formula  space group  case  method  remark  result
H2NCH2CH2NH2-assisted aqueous reaction SiF3-NHSiH3 + H2O (Si–N cleavage, silicon nitride cluster model)  -  3 additional explicit water molecules, 1 M etchant, associative mechanism  ωB97M-V/C-PCM//B3LYP-D4  this method missed its lab check  G(INT4, adduct) − G(separated reactants) at 25 °C -9.7 kJ mol⁻¹; product-complex free energy at 25 °C, referenced to the free reactants -69.4 kJ mol⁻¹
gaseous SiMe3(OH)  -  name: hydroxytrimethylsilane  ωB97X-D3(BJ)  -  central atom–ligand distance d(Si–C) 1.870 angstrom; distance between Si and O 1.665 angstrom; smallest angle subtended at silicon by two bonded carbon atoms 109 °; largest C–Si–C bond angle 111 °; minimum C-Si-O angle 105 °; maximum bond angle θ(C-Si-O) 110 °
NH2(ads) → NH(ads) + H(ads) on Si-terminated C54-phase TiSi2(111)  -  -  r2SCAN+rVV10//rev-vdW-DF2  not checked against measurements  energy change of the surface reaction, each species adsorbed on its own 0.09 eV
wurtzite GaN  -  (0001) film at +1% biaxial strain  PBEsol  the same calculation in r2SCAN+rVV10 missed its lab check  ε∞ (E ⊥ c) 5.95; ε_∞,∥ 6.05
F⁻ formation from gas-phase AsF4⁻ by neutral loss of AsF3  -  -  ωB97M-V//ωB97X-D3(BJ)  not checked against measurements  ΔE_diss(0 K) 2.52 eV
Si(nPr)(OMe)3 adsorbed on bare Mo(110)  -  molecular adsorbate, areal density 0.65 nm⁻²  rev-vdW-DF2  the same calculation in r2SCAN+rVV10 missed its lab check; at best metastable, as a reacted form is lower in r2SCAN+rVV10  ΔE_ads (negative means binding) -1.62 eV
Rh + Bi system (two neutral atoms in free space)  -  lowest electronic state found, unrestricted calculation  scalar-relativistic r2SCAN  -  mean-square total spin ⟨S²⟩ at a distance of 0.9 Å 2.01; mean-square total spin ⟨S²⟩ at a distance of 1 Å 2.01; mean-square total spin ⟨S²⟩ at a distance of 1.1 Å 2.01; mean-square total spin ⟨S²⟩ at a distance of 1.2 Å 2.02; mean-square total spin ⟨S²⟩ at a distance of 1.3 Å 2.08; mean-square total spin ⟨S²⟩ at a distance of 1.4 Å 2.09
IGZO  P2/m  Va_Zn-H_i complex, Ga and Zn ordered in rows, charge -1, Cs symmetry, local vibrational mode: the 2nd highest of 3, a bend or wag of H across its bond to O  r²SCAN  -  fraction of the mode's kinetic energy localized on the defect's H atom 0.84; fractional contribution to the kinetic energy of the mode from one oxygen atom located 0.98 Å from the defect hydrogen 0.08
amorphous Si3N4 film surface with NH2 and NH site densities of 4.3 and 4.3 nm⁻², respectively  -  reaction iPrOH → OiPr* + H* (by O-H scission, opening one of the surface's Si-N bonds; iPrOH = isopropanol), A = 1.16 nm² per cell  ωB97M-V//r2SCAN+rVV10  r2SCAN+rVV10 missed its lab check on barriers; its edge-sharing tetrahedra may be unusually reactive; one patch of a glass that a learned potential made; the slab has a lower form  energy barrier with respect to the adsorbed state 1.37 eV; transition-state energy relative to the separated reactants 0.49 eV
CsCl-type NiAl(110) / 4 atomic planes of bcc Mo(110) / CsCl-type NiAl(110) junction  -  bottom-to-top order, 4:6:4 commensurate interface supercell (surface cells per layer), max. strain 2.5%, layer-to-layer twist of close-packed rows 16°, then 16°  LAK + Landauer transport  the same calculation in r2SCAN missed its lab check on sharp joins of pure metals; an idealized interface  RA 1.97 fΩ m²; mean electron reflection probability 67.4 %; Landauer conductance per unit area 0.3426 ×10¹⁵ S/m²
Mo adatom on Mo/Si-terminated A15 Mo3Si(100)  -  ideal surface with the energetically preferred termination  r²SCAN  not checked against measurements  effective formation energy at 300 °C relative to the stoichiometric bulk crystal 1.36 eV
the reaction NH3* + O* → NH2* + OH* on Si-terminated CoSi2(111)  -  -  r2SCAN+rVV10//rev-vdW-DF2  not checked against measurements  energy change of the surface reaction, each species adsorbed on its own -0.68 eV